Computed values

amorphous HfAl2O5 network, reaction Hf-O + H2O → Hf-OH + H-O of one molecule with one Hf-O bond, at one 2.07 Å bond picked for a low transition state, with the attacked Hf bonded to 7 O, and the leaving O to 2 Al and 1 Hf at angles of 103° and 104° to the bond; r²SCAN on r²SCAN+rVV10 geometries (remark: not checked against measurements; a learned potential made the glass; other bonds change too; the search is unsure in glasses with a metal; includes a lasting rearrangement of the glass); insertion energy of the intact molecule from the gas phase to a site beside the bond in the empty glass -0.17 eV